{"formula": "Mo(110), with half a layer of O in threefold hollows (2×1)", "case": "surface Mo atom (bonded to O and 10 Mo, and to O of the adsorbate; 1.0 Å below the adsorbate-free surface's top heavy atom) beside intact adsorbed tricarbonyl(1,3-cyclohexadiene)ruthenium, coverage 0.89 per nm²", "xc": "r2SCAN on r2SCAN+rVV10 geometries", "remark": "a bond of the surface opens", "Bader effective charge of molybdenum in the ground state [e]": 0.68, "atoms-in-molecules (AIM) charge on Mo with the core vacancy present and its charge counted [e]": 0.24}